First-principles data

formula  space group  case  method  remark  result  measured
barium phosphide (Ba2P)  Cmce, No. 64  point defect S(P), 1 in 8  hybrid DFT (HSE06)  -  electronic density of states near the Fermi level (within about 0.4 eV) 0.485 states/eV per atom  -
Ga2Al2P3As  Cmm2  neutral Al-on-As antisite, 32-atom cell  DFT-PBEsol  doubtful: the moment doesn't fit the electron count, so bands are partly filled on this k-mesh  total spin magnetic moment of the cell 0.889 Bohr magnetons; max. atomic spin moment ms 0.135 Bohr magnetons  -
YNi2Zn3  P6/mmm  Lu substituting for Y, 1 in 6  DFT (r2SCAN)  -  a-axis length 5.081 angstrom; lattice constant c 4.016 angstrom; avg. dopant–NN distance (18 neighbors) 3.124 angstrom; change in average atomic volume -0.471 %  -
K4H3Cl  Cmmm, No. 65  point defect V(K)^{×} (next to 1 Cl and 5 H), 48-atom cell, from the pure elements  DFT-PBEsol  -  formation energy 3.08 eV  -
scandium gallium oxide (Sc3GaO)  P6_3/mmc, No. 194  (10-10) face, 10.5 Å film  SevenNet-l3i5 (machine-learned potential)  -  surface formation energy 1.14 J/m^2  -
CdHg3Te4  R3m  (11-20) surface, 4.6 Å film  DFT (r2SCAN)  -  surface formation energy 0.14 J/m^2  -
6H-SiC  -  point defect Pd(Si) (site 3 of 3), 1 in 24  PBEsol+DMFT  -  maximum dynamically screened moment of a d shell in the paramagnetic state 0.052 Bohr magnetons; max. d-shell μ_inst 0.901 Bohr magnetons  -
Y-Cu-Ga compound Y2Cu2Ga  Cmmm, No. 65  (110) face, 3.9 Å film  DFT (r2SCAN)  -  surface formation energy 1.44 J/m^2  -
CdGeP2 chalcopyrite  -  -  SevenNet-0 (machine-learned potential)  -  formation energy per atom -0.11 eV per atom  formation enthalpy -97.2 kJ/mol, or -0.252 eV/atom
lanthanum nickel antimonide (La5Ni2Sb)  Fmmm, No. 69  point defect Sn(Sb), 1 in 4  hybrid DFT (HSE06)  doubtful: it includes the strain energy of another functional's geometry  substitution energy E_sub 0.78 eV  -
Ti2NbSi6  C222  -  hybrid DFT (HSE06)  -  electronic density of states near the Fermi level (within about 0.4 eV) 0.249 states/eV per atom  -
Mg2Zn3S4Se  Cm  neutral Mg vacancy (next to 3 S and 1 Se), 30-atom cell  DD-r2SCANH  doubtful  total spin magnetic moment of the cell 2 Bohr magnetons  -